compound, case, theory, remark, result
T-phase (P42/nmc) Hf0.5Zr0.5O2 (101) film with 6 layers of metal ions and vacuum on both sides, "(hkl) relative to a 3.6 Å × 3.6 Å × 5.2 Å cell, planes alternately Hf and Zr, adsorbate-free, 2 Sm on Hf sites with 1 V_O per 45 Å² cell, dopants in the first cation layer", r2SCAN on r2SCAN+rVV10 geometries, not checked against measurements; the doped film is only metastable, "solution energy of Sm taking up bixbyite Sm2O3 and giving off monoclinic HfO2 -1.027 eV per Sm; Δ(E_vac,near − E_vac,far) on doping (faces near to and far from the dopants) -0.20 eV"
I41/amd TiO2 (anatase) as a freestanding (101) slab 6 cation layers thick, "Sm-doped on Ti sites in a 2×1 cell, 2 Sm and 1 O vacancy per 39 Å² cell, bare, dopants in the outermost cation layer", r2SCAN+rVV10, not checked against measurements, "solution energy (taking up bixbyite Sm2O3 and giving off rutile TiO2) 0.508 eV per Sm; Δ(E_vac,near − E_vac,far) on doping (faces near to and far from the dopants) -1.53 eV"
"freestanding ZrO2 membrane with (001) faces and 6 cation layers, derived from the polar oIII polymorph (Pca2_1)", "polar axis ∥ c, 1×2 cell (53 Å²), per cell: 2 OH⁻ added on the (+) face, as many H⁺ on the (−) face, 2 mid-film Zr replaced by Sm, 1 O vacancy", r2SCAN+rVV10, not checked against measurements; the doped film is only metastable; includes a rearrangement of a face, solution energy of Sm taking up bixbyite Sm2O3 and giving off monoclinic ZrO2 -0.058 eV per Sm